Calculated properties

Compound & Symmetry & Case & Functional & Remark & Result \\
\hline
(2×1)-reconstructed Si(100) surface with each dimer atom capped by one H & - & surface Si atom (bonded to 3 Si, and to In of the adsorbate; 1.2 Å below the adsorbate-free surface's top heavy atom; one of 2 alike) beside reacted InMe3 (split into CH3In (on Si) and 2 × CH3 (on Si)), at a coverage of 0.85/nm² & r²SCAN ΔSCF on r²SCAN+rVV10 geometries & its lab check passed, but had no case like this; other products may be lower & Si 2p3/2 XPS peak position on a binding-energy scale zeroed at the adsorbate-free surface's vacuum level and calibrated with one measured line 103.65 eV; Si 2p3/2 core-level shift with respect to the substrate line -0.20 eV; initial-state contribution to the Si 2p3/2 core-level shift relative to the substrate peak -0.19 eV; Si 2p3/2 core-level shift from the substrate line (final-state part only) -0.01 eV \\
hydroxylated (101) face of α-cristobalite (SiO$_2$) bearing 4.9 Q³ silanols per nm² & - & etch step (*O)SiF3 + CHF3(g) → *OCHF2 + SiF4(g) (CHF3 breaking the last Si-O back bond; once the site has reacted with 2 HF), periodic slab with a lateral area of 1.63 nm² & HSE06-D3(BJ)//r²SCAN+rVV10 & r2SCAN+rVV10 missed its lab check on barriers & E$_{act}$ (adsorbed reactants → TS) 2.82 eV; relative TS energy (separated reactants = 0) 2.52 eV; activation energy of the reverse reaction starting from the adsorbed products 2.86 eV; effective barrier (largest energy rise from an earlier to a later state along the pathway, including desorption) 2.82 eV \\
reaction Rh(EtCp)* + O* → Rh* + cyclo[C(CH2CH3)(O)CHCHCHCH]* on Rh(111) & - & - & optB88-vdW//rev-vdW-DF2 & this method puts whole depositions too far uphill & reaction energy with each species adsorbed separately 1.25 eV \\
Ag at the fcc Cu Σ7(111) twist grain boundary & - & 1 solute atom per 1.16 nm² & GGA-PBEsol & only its sign in r2SCAN was checked against measurements & Rice-Wang embrittlement energy per solute atom, signed negative for embrittlers and positive for cohesion enhancers, solute at its lowest-energy site on either fracture surface -0.39 eV \\
InGaZnO4 & P2/m & interstitial N, Ga and Zn ordered in rows, charge +2, spin 1/2, about Cs symmetry, nucleus: O with 1 N at 1.36 Å and 1 Ga at 1.95 Å, 1.36 Å from the atom with the most spin & HSE06 hybrid DFT & - & ¹⁷O principal hyperfine coupling constant (smallest in magnitude) 5.08 MHz; principal component of A(¹⁷O) with the second-largest magnitude 8.01 MHz; oxygen-17 hyperfine interaction tensor eigenvalue farthest from zero -59.9 MHz; core-polarisation term of the isotropic ¹⁷O HFCC 16.0 MHz \\
amorphous HfO$_2$ with 6.7×10¹⁴ OH/cm² & - & inhibitor layer of butyl(dimethylamino)dimethylsilane (bound by SiMe2(nBu)(NMe2) + H* → SiC6H15* + C2H7N), 0.8 molecules per nm² in a 1.19 nm² surface cell & r²SCAN+rVV10 & one patch of a glass that a learned potential made & average Si-O distance in the surface bonds 1.63 Å; average Bader partial charge of the largest surface-bound fragment of a molecule 0.82 e; μ$_{cell}$(inhibited) − μ$_{cell}$(uninhibited), positive for the positive end outward -0.04 e Å \\
the reaction SiH3CH3* → CH3* + SiH3* on Si/Ti-terminated Ti5Si3(0001) & - & - & harmonic transition-state theory on RPBE//rev-vdW-DF2 & its magnetic state may differ from rev-vdW-DF2's; the program warned about an electronic state; it probably has a faster way to split & log10 of the forward rate coefficient in s⁻¹ at 200 °C -0.2; log10 of the forward rate coefficient in s⁻¹ at 300 °C 2.1; log10 of the forward rate coefficient in s⁻¹ at 400 °C 3.8; log10 of the reverse reaction rate per site in s⁻¹ at unit coverages and 300 °C 0.0 \\
hydroxylated α-Al2O3(0001), with 15.3 bridging OH per nm² & - & N atom (bonded to H, and to O of the surface; accepting 2 H bonds from O) of intact adsorbed NH, coverage 0.73 per nm² & r²SCAN+rVV10 & at best metastable, as a reacted form is lower & nitrogen–hydrogen bond length 1.02 Å; N–O(surf) bond length 1.53 Å; shortest d(H···A) of the accepted O–H···A hydrogen bonds 1.72 Å; height above the topmost non-hydrogen atom of the adsorbate-free surface 1.4 Å \\
a single Cu adatom on Mo(110) under 3% of biaxial compression & - & - & r²SCAN+rVV10 & - & nearest-neighbour distance to Mo at the preferred adsorption site 2.51 Å; adsorption height at the most stable site, measured from the clean surface's topmost atom 1.95 Å; Bader charge q in the most favorable site -0.23 e; unsigned Hirshfeld spin moment of the adatom in its ground-state adsorption site 0.00 μ_B \\
a-In-Ga-O (cation ratio In:Ga = 3:1) & - & In atom (bonded to 6 O at 2.08 to 2.37 Å) (the higher in coupling of 2 such), no defects, quench #3 & HSE06 on r²SCAN geometries & such values missed their lab check, which had only other elements; a learned potential made the glass; the sign means little, as η is near 1 & ¹¹⁵In C_Q 231 MHz \\
SiGe (F-43m) with P on 3.7% of the Ge sites (8.7×10²⁰ cm⁻³) & - & ordered alloy, periodic array of neutral dopants, at the undoped r2SCAN lattice, no spin-orbit coupling & r2SCAN meta-GGA & the same calculation in HSE06 missed its lab check & calculated dopant-induced band-gap change ΔE$_g$ between host-derived band edges -0.017 eV \\
single Ir adatom on 4H-SiC(0001), with one H on each top Si atom & - & - & r²SCAN+rVV10 & this method missed its lab check on barriers; the adatom is metastable, as it's lower once it enters or rearranges the surface; it may sink or react before it hops; it has partly or wholly broken a bond of the surface & surface migration energy by the hopping mechanism, easiest direction 0.238 eV \\